Computed values

Within RPBE//r2SCAN+rVV10, the reaction BH3(g) → BH2* + H* (dissociative adsorption) at the two atoms of one dimer (bare Ge and bare Ge) on otherwise Cl-terminated Ge(001)-(2×1) (2.56 nm² cell) (remark: not checked against measurements) is found to have an E_ads before reaction (negative = bound) of -0.79 eV.
The reaction N-BCl2* + NH3 → N-BCl(NH2)* + HCl (co-reactant's ligand exchange; following N-H* + BCl3 → N-BCl2* + HCl; the grafted B is bonded to one NH of the surface) on β-Si₃N₄(0001), surface coverage 6.0 NH₂ nm⁻² and 6.0 NH nm⁻² (1.50 nm² cell) was studied in ωB97M-V//r2SCAN+rVV10 (remark: not checked against measurements), where its E_ads before reaction (negative = bound) equals -0.89 eV, its reaction energy with both reactants and products at infinite separation equals -0.10 eV, its reaction energy to the adsorbed product state, referenced to the separated reactants, before desorption equals -1.15 eV and its desorption energy of the gaseous product equals 1.06 eV.